We ran r2SCAN+rVV10 on butanal adsorbed on amorphous SiO2 with 2.1 OSiMe3 and 2.1 OH per nm² (coverage 0.69 per nm², intact) (remark: one small patch, and a learned potential made the glass; the surface is metastable, as it has a lower form; at best metastable, as a reacted form is lower in r2SCAN+rVV10) and found that its net atoms-in-molecules (Bader) charge on the adsorbate is 0.03 e and its ΔE_vac on adsorption is -0.41 eV.

We ran scalar-relativistic Hartree-Fock on an isolated pair of neutral Tc and Bi atoms (lowest electronic state found, head-on collision, by centre-of-mass energy) (remark: not checked against measurements) and found that its distance of closest approach at 300 eV is 1.011 Å, its distance of closest approach at 1000 eV is 0.753 Å and its distance of closest approach at 3000 eV is 0.551 Å.

When MoO2Cl2 adsorbed on a full inhibitor layer of diethyl sulfide (bound by Et2S → C2H5S* + C2H5*; 2.2 per nm²), less one molecule per cell, on clean (100) surface of TiN (1.78 nm² cell) is calculated with transition-state theory on rev-vdW-DF2//r2SCAN+rVV10 (remark: not checked against measurements; with estimated vibrations), the Arrhenius activation energy for molecular desorption (400 °C) is 3.80 eV, the log10(k_des/s⁻¹) for molecular desorption at 250 °C is -17.5, the log10(k_des/s⁻¹) for molecular desorption at 400 °C is -9.3 and the log10(k_des/s⁻¹) for molecular desorption at 550 °C is -4.2.

We ran transition-state theory on rev-vdW-DF2//r2SCAN+rVV10 on the reaction Zr(NMe2)4 → Zr(NMe2)3* + NMe2* (Zr(NMe2)4 = tetrakis(dimethylamido)zirconium) at a full inhibitor layer of acetic acid (bound by AcOH → C2H3O2* + ½ H2; 7.4 per nm²), less one molecule per cell, on pristine W(110) (1.48 nm² cell, gas at 10 Pa) (remark: not checked against measurements; a higher saddle may lie on the way; from a constrained structure, not a true saddle; the inhibitors move aside, over an unknown barrier; the product can fall back, so it assumes a further step that takes 1 s; with estimated vibrations) and found that its log10(r_net / s⁻¹) per site at 150 °C, competing reactions neglected is -39.9, its log10(r_net / s⁻¹) per site at 250 °C, competing reactions neglected is -33.7 and its log10(r_net / s⁻¹) per site at 350 °C, competing reactions neglected is -30.9.

When Al at the (10-13)[1-210] symmetric tilt grain boundary in hcp Ru (substituting for Ru, 2.25 solute atoms per nm²) is calculated with PBEsol + Landauer transport (remark: the same calculation in r2SCAN missed its lab check on pure metals' clean boundaries; may not be converged), the change in specific resistance relative to the clean grain boundary is 0.158 fΩ m², the resistance–area product (RA) is 0.479 fΩ m², the mean electron reflectance is 45.5 % and the specific Landauer conductance (per unit area) is 0.9514 ×10¹⁵ S/m².

We ran B2GP-PLYP-D3(BJ)//ωB97X-D3(BJ) on gaseous NbI3 (name: niobium triiodide) (remark: the singlet is spin-contaminated, so the true gap is probably about twice this) and found that its ΔE_elec(singlet − triplet) is 0.24 eV.

We ran PBE0-D3(BJ)//ωB97X-D3(BJ) on the reactant complex of the gas-phase abstraction RhCl(CO)2 + H → Rh(CO)2 + HCl (doublet) (remark: not checked against measurements) and found that its enthalpy relative to the separated reactants at 298 K is -158.1 kJ mol⁻¹.

We ran ωB97M(2)//PBE0-D3(BJ) on the gas-phase reaction TiCp(OMe)3 + HF → TiF(OMe)3 + CpH (remark: not checked against measurements; the barrier from the reactants' complex may be much higher) and found that its enthalpy of activation at 298 K (one step, relative to separated reactants) is 54.7 kJ mol⁻¹.

When interstitial H in amorphous Ga-Zn oxide (Ga:Zn = 5:1) (174-atom sample no. 6) is calculated with r2SCAN + transition-state theory (remark: a learned potential made the glass; not checked against measurements), the ratio of proton to deuteron diffusion coefficients at 100 °C is 3.6, the ratio of proton to deuteron diffusion coefficients at 200 °C is 2.4, the ratio of proton to deuteron diffusion coefficients at 300 °C is 1.9 and the ratio of proton to deuteron diffusion coefficients at 400 °C is 1.7.

When the gas-phase dissociation Ir(C4H6) → Ir + 1,3-C4H6 (ligand: butadiene) is calculated with PBE0-D3(BJ)//ωB97X-D3(BJ) (remark: not checked against measurements; includes a large, rough spin-orbit shift), the bond strength (BDE, 0 K) is 2.26 eV.

We ran DFT-r2SCAN on interstitial H in RhSi [Pnma] (most stable site, H next to 3 Rh and 3 Si) and found that its shortest hydrogen-rhodium distance is 1.79 Å, its shortest hydrogen-silicon distance is 2.27 Å and its distance from H to the nearest ideal Rh lattice site is 1.80 Å.

We ran transition-state theory on r2SCAN+rVV10 on the reaction butanal → butanal* (bound by its C and its O) on amorphous HfO2 with 6.7 OH per nm² (1.19 nm² cell, gas at 10 Pa) (remark: this method missed its lab check on sticking probabilities; one patch of a glass that a learned potential made; the product can fall back, so it assumes a further step that takes 1 s; with estimated vibrations) and found that its log10(r_net / s⁻¹) per site at 150 °C, competing reactions neglected is -3.9, its log10(r_net / s⁻¹) per site at 250 °C, competing reactions neglected is -5.6, its log10(r_net / s⁻¹) per site at 350 °C, competing reactions neglected is -6.9 and its log10(r_net / s⁻¹) per site at 450 °C, competing reactions neglected is -7.8.

We ran r2SCAN+rVV10 on one Pt atom on free-standing monolayer 1T-TiS2 with one S vacancy in the upper face (where it lands from below) and found that its Bader charge of Pt is -0.36 e, its distance of closest approach between Pt and S atoms is 2.26 Å and its distance of closest approach between Pt and Ti atoms is 2.60 Å.

We ran B2GP-PLYP-D3(BJ)//ωB97X-D3(BJ) on the reaction RuH(PF3)4(g) → Ru(PF3)4(g) + H(g) (remark: not checked against measurements) and found that its bond strength (BDE, 0 K) is 2.59 eV.

When the reaction H2* + Br* → HBr* + H* on Si/Ti-terminated C54-TiSi2(131) (axes a < b < c) is calculated with r2SCAN+rVV10//rev-vdW-DF2 (remark: not checked against measurements), the reaction energy at infinite separation of the adsorbed species is 2.12 eV.

When hexafluorobutadiene adsorbed on θ-TaN(0001), with a full layer of NH in the places of the next N (coverage 1.12 per nm², intact) is calculated with r2SCAN+rVV10 (remark: an idealized termination), the smallest interatomic distance between non-bonded adsorbate C and surface H atoms is 2.62 Å.

We ran DD-PBE0 on substitutional F at the O site in a-InGaZnO with In:Ga:Zn = 1:1:2 (at an O site originally bonded to Ga at 1.92 Å, Zn at 1.94 Å, Zn at 2.03 Å, In at 2.20 Å, Fermi level at the conduction band minimum, against ½F2 and ½O2) (remark: a learned potential made the glass; not checked against measurements; one site in one model; the ion has left its site, so it's more like an interstitial near a neutral vacancy; includes a lasting rearrangement of the glass) and found that its defect formation energy E^f[X^q] for q = -1 is 0.45 eV.

When substitutional F at the O site in a-InGaZnO with In:Ga:Zn = 10:1:1 (at an O site originally bonded to In at 2.07 Å, In at 2.10 Å, In at 2.16 Å, Fermi level at the conduction band minimum, against ½F2 and ½O2) is calculated with DFT-r2SCAN (remark: a learned potential made the glass; not checked against measurements; one site in one model), the defect formation energy E^f[X^q] for q = +1 is -1.75 eV.

We ran DFT (LDA) on polar o-Hf0.5Zr0.5O2 with 6.25% of the cations replaced by La and 1.56% of the O sites left vacant as compensation ((111) film at -3% biaxial strain, one quasi-random Hf15Zr15La2O63 cell, single domain, axis 1 the long one and 3 along the polarization as counted from fluorite) (remark: not checked against measurements) and found that its e33 piezoelectric coefficient is -2.76 C/m2, its e31 piezoelectric coefficient is -0.09 C/m2, its e32 piezoelectric coefficient is -2.29 C/m2, its e15 piezoelectric coefficient is 0.16 C/m2 and its e24 piezoelectric coefficient is 0.98 C/m2.

When the reaction Al(N(CH3)2)Cl2* → AlCl2* + N(CH3)2* on Al/Rh-terminated RhAl(110) is calculated with optB88-vdW//rev-vdW-DF2 (remark: this method puts whole depositions too far uphill), the reaction energy at infinite separation of the adsorbed species is 0.50 eV.

When gaseous Ni(CO)(PMe3) (name: carbonyl(trimethylphosphine)nickel) is calculated with binary-encounter-Bethe (BEB) theory on Hartree-Fock orbitals with an ωB97M-V threshold (remark: not checked against measurements; its ionization threshold is unsure; Hartree-Fock's electronic state may differ from DFT's), the electron-impact TICS at 8 eV is 0.226 Å², the electron-impact TICS at 10 eV is 0.532 Å², the electron-impact TICS at 12 eV is 1.16 Å², the electron-impact TICS at 15 eV is 2.40 Å², the electron-impact TICS at 20 eV is 5.80 Å² and the electron-impact TICS at 30 eV is 11.5 Å².

When magnesium- and silicon-codoped wurtzite AlN, with 16.7% and 16.7% of cation sites occupied, respectively ((0001) film at -1% biaxial strain, one quasi-random Al32Mg8Si8N48 cell, single domain) is calculated with DFT-PBEsol (remark: the same calculation in r2SCAN+rVV10 missed its lab check), the piezoelectric charge constant d33,f of a clamped film, perpendicular to the film plane is 3.82 pm/V.

When S diffusing interstitially in Pd (palladium) [Fm-3m] (under 1 bar each of H2S and H2, as if the solution stayed dilute and no compound formed) is calculated with r2SCAN + harmonic transition-state theory (remark: not checked against measurements; run without spin, though r2SCAN would give the crystal moments), the log10 permeability in atoms/(m·s) at 100 °C is 0.6, the log10 permeability in atoms/(m·s) at 400 °C is 9.2 and the log10 permeability in atoms/(m·s) at 800 °C is 13.2.

When the Σ17 (410)[001] symmetric tilt grain boundary in rutile SnO2 is calculated with DFT-PBEsol (remark: from thin grains and few k-points, so it can be tenths of an eV off; the two grains' band edges are offset, which narrows the gap; a lower structure may exist; may depend on the cell's size), the highest filled level measured from the bulk valence band maximum is 0.06 eV and the lowest empty level relative to the bottom of the bulk conduction band is 0.12 eV.

When CH3N(CH2)CH2CH2N(CH3)CH3* dissociation to CH3N(CH2)CH2CHN(CH3)CH3* + H* on the CoSi(100) surface exposing both Co and Si is calculated with r2SCAN+rVV10//rev-vdW-DF2 (remark: the same calculation in rev-vdW-DF2 missed its lab check; the slab's lower magnetic state isn't used), the barrier height from the adsorbed reactant to the transition state is 1.19 eV.

We ran r2SCAN+rVV10 on a 7-layer stack of WSe2 in AbA BcB CaC AbA BcB CaC AbA stacking (sites lettered from the bottom, anions in capitals) (remark: not checked against measurements) and found that its contribution of layer 6 from the bottom to the valence band maximum is 44 %, its contribution of layer 7 from the bottom to the valence band maximum is 16 %, its conduction band minimum at 0.56 of the way along Γ–K relative to the top vacuum level is -4.027 eV, its layer 1 contribution to the CBM (layers counted from the bottom) is 23 %, its layer 2 contribution to the CBM (layers counted from the bottom) is 38 % and its layer 3 contribution to the CBM (layers counted from the bottom) is 26 %.

When wurtzite Zn0.67Mg0.33O with uncompensated vacancies on 4.17% of the O sites (stress-free, one quasi-random Zn32Mg16O46 cell, single domain) is calculated with DFT-PBEsol (remark: not checked against measurements), the e33 piezoelectric coefficient is 1.35 C/m2, the e31 piezoelectric coefficient is -0.56 C/m2, the e15 piezoelectric coefficient is -0.39 C/m2 and the thin-film piezoelectric stress constant e31,f (clamped) is -1.29 C/m2.

When a C atom (in C3H9Si; bonded to 3 H and Si; one of 3 alike) of the adsorbed product of the step O-H* + SiMe3(NMe2) → O-SiMe3* + HNMe2 on AlN(10-10) with one OH on each surface Al atom and one H on each surface N atom (coverage 1.08 per nm²) is calculated with PBEsol ΔSCF on r2SCAN+rVV10 geometries (remark: not checked against measurements; the surface is metastable, as it has a lower form; the product may have lower forms), the C 1s core-electron binding energy (CEBE) relative to that of C with 3 H and one Si as bonded neighbours in the free Me3SiNMe2 molecule is -0.99 eV.

When the Mo_Cu defect in Cu2O (copper(I) oxide) [Pn-3m] is calculated with r2SCAN with HSE06 band edges, the E_ZPL (hole capture, initial charge 0) is 1.03 eV, the reorganisation energy λ for hole capture by a centre of charge 0 is 0.27 eV, the mean energy of the phonons coupled to hole capture by a centre of charge 0 is 17 meV, the lower limit on the Huang–Rhys factor for hole capture by a center of charge 0 is 15.9, the crossing-point barrier for nonradiative multiphonon hole capture by the center in charge state 0 is 0.54 eV and the emission bandwidth at 300 K for hole capture by a center of charge 0 is 0.28 eV.

When gaseous Te(tBu) (name: (tert-butyl)tellurium) is calculated with CCSD(T)//ωB97X-D3(BJ) (remark: not checked against measurements), the VIE is 8.01 eV, the adiabatic ionisation potential (AIP) is 7.97 eV, the EA_v is 1.77 eV, the electron affinity (adiabatic) is 1.83 eV and the vertical photodetachment energy of the anion is 1.84 eV.

We ran rev-vdW-DF2 with HSE06 band edges on the Mn_In defect in cubic indium(III) oxide (on the 24d site with 6 O neighbours at a mean 2.19 Å, with the pure elements as reservoirs) (remark: a lower state may be missing; not checked against measurements) and found that its midgap formation energy is -1.17 eV and its defect charge state q (EF at midgap) is 1 e.

When the aqueous cleavage of the Si-O bond of Si(OSiH3)(OH)F-OSiH3 (a cluster model of SiO2) by water (helped by H3PO4) (3 further explicit waters, etchant at 1 mol/L, associative path) is calculated with PBE0-D3(BJ)/SMD//B3LYP-D4 (remark: this method missed its lab check), the Gibbs free energy change from the separated reactants to the product complex at 25 °C is 22.7 kJ mol⁻¹.